At the r²SCAN+rVV10 level, cluster of 5 Pd atoms on Ru(0001) (lowest-energy structure lying parallel to the surface) shows a shortest Pd-Pd distance within the cluster of 2.73 Å, a shortest distance to a surface Ru atom of 2.61 Å, a net Bader charge on the cluster of -0.74 e, a net Hirshfeld spin moment on the cluster of 0.0 μB and an adhesion energy against the free cluster frozen in this shape (positive if bound) of 14.23 eV.
At the RPBE + Boltzmann transport level, Cu3Au-type TaIr3 (remark: the same calculation in r2SCAN missed its lab check) shows an electron mean free path at 295 K, as ρλ over the phonon-limited resistivity of 15.3 nm and a current-weighted electron mean free path at 295 K of 18.6 nm.
According to ωB97M-V//ωB97X-D3(BJ), the gas-phase dissociation PdCp(OH)⁺ → PdCp⁺ + OH (remark: not checked against measurements) has a dissociation energy at 0 K of 2.05 eV.
At the rev-vdW-DF2 level, AlF3 adsorbed on the (110) facet of Al3Ti with Al as the terminating layer shows a shortest bond from adsorbate Al to surface Ti of 2.76 Å, a shortest bond from adsorbate Al to surface Al of 2.82 Å, a shortest bond from adsorbate F to surface Al of 1.90 Å and a longest Al-F bond length within the adsorbate of 1.84 Å.
At the TASK on r²SCAN+rVV10 geometries level, the Mo/o-Hf0.5Zr0.5O2/Mo stack in short circuit ((001)-oriented Pca2_1 film, (110)-oriented metal) (8 cation planes thick, ordered alloy, bcc Mo strained to fit the film, abrupt single-domain model, polarization counted from cubic fluorite, with 1/2 O removed and 1/2 F added for each outermost cation at its top interface, polarized toward the top interface) (remark: not checked against measurements) shows an out-of-plane electric field in the film (negative if it opposes the polarization) of -0.6 MV/cm.
According to PBE0-D3(BJ)//ωB97X-D3(BJ), the gas-phase dissociative ionization e⁻ + GaCp → Ga⁺ + Cp + 2 e⁻ (remark: not checked against measurements) has a thermochemical threshold energy at 0 K of 9.63 eV.
At the r2SCAN level, the O–Sn complex (O_{i}–Sn_{Ga}) in monoclinic gallium oxide (energetically preferred configuration in each charge state) (remark: not checked against measurements) shows a relaxation volume (charge -1, Fermi level at the valence band top) of 12.9 Å³, a relaxation volume (charge -1, Fermi level at the conduction band bottom) of 5.7 Å³, a slope of the formation energy with tensile biaxial strain in the (001) plane (charge -1, Fermi level at the valence band top) of -172 meV/% and a slope of the formation energy with tensile strain under uniaxial stress along [100] (charge -1, Fermi level at the valence band top) of 60 meV/%.
According to CCSD(T)//ωB97X-D3(BJ), the Rh(N2)⁺ + CO + 2e⁻ channel in electron ionization of gas-phase Rh(CO)(N2) (remark: not checked against measurements; some of this molecule's thresholds have a large triples correction) has a thermochemical threshold energy at 0 K of 9.46 eV.
According to r²SCAN with a full core hole, an O atom (neighbours Zn at 1.83 Å (which has 3 O), Zn at 1.94 Å (4 O), In at 2.03 Å (5 O)) in low-density amorphous InGaZnO4 (4.75 g/cm³) (quenched, defect-free, sample ID 2, 1 eV broadening applied, energy calibrant: measured ZnO peak) (remark: such values missed their lab check; a learned potential made the glass) has an onset of the O K-edge absorption (where the cross-section reaches 0.25 Mb) of 531.41 eV, a centroid of the O K-edge absorption (over 528 to 548 eV) of 538.54 eV, a peak energy of the O K-edge absorption (1st of 2 peaks) of 533.7 eV and a peak energy of the O K-edge absorption (2nd of 2 peaks) of 537.2 eV.
At the r²SCAN+rVV10 level, the reaction Si-O + H2O → Si-OH + H-O of one molecule with one Si-O bond in Si4O5N2 glass (at the top of the reaction barrier for one typical 1.62 Å bond, first shell of attacked Si: 4 O, of departing O: 2 Si, starting angle at O 128°) (remark: a learned potential made the glass; the highest of 2 saddles) shows an imaginary wavenumber with the rest of the glass held still of 687 cm-1, a distance from the attacked Si to the leaving O of 1.83 Å, a distance from the attacked Si to the molecule's O of 1.78 Å, a distance from the molecule's O to the transferred H of 1.38 Å and a distance from the leaving O to the transferred H of 1.11 Å.
According to LDA, polar o-HfO2 with 9.38% of the cations replaced by Ba and 4.69% of the O sites left vacant as compensation (cell relaxed to zero stress, single Hf29Ba3O61 SQS, all units switched together via the tetragonal structure) (remark: the same calculation in r2SCAN+rVV10 missed its lab check; a more distorted form of the stress-free polar phase is lower; the tetragonal structure is no minimum here, so the path may pass by others; real films switch at far lower fields) has an intrinsic coercive field from the path's steepest slope (forward) of 36.8 MV/cm and an intrinsic coercive field from the path's steepest slope (backward) of 16.3 MV/cm.
At the r²SCAN+rVV10 level, a C atom (in C5H8O2; bonded to 3 H and C; one of 2 alike) of reacted acetylacetone (enol) (inserted into a surface Si-Si bond) on (NH2 + H)/Si(100)-(2×1) (one pair per dimer, all NH2 on one side of the row) (θ = 0.85 nm⁻²) (remark: other products may be lower) shows a bond length C-H of 1.09 Å, a bond length C-C of 1.49 Å and a height above the adsorbate-free surface's top heavy atom of 2.3 Å.